Crystal & Case & Method & Remark & Smallest bond length d(Si–Si) [Å] & Largest bond length d(Si–Si) [Å] & Interatomic distance of the Si-O bond (substrate to adsorbate) [Å] \\
\hline
Si(111), with one H on each top Si atom & surface Si atom (bonded to 3 Si, and to O of the adsorbate; level with the adsorbate-free surface's top heavy atom) beside reacted hexafluoroacetylacetone (enol) (turned into C5H3F6O2 (with H from the slab, on Si)), coverage 0.87 per nm² & r²SCAN+rVV10 & other products may be lower & 2.34 & 2.36 & 1.69 \\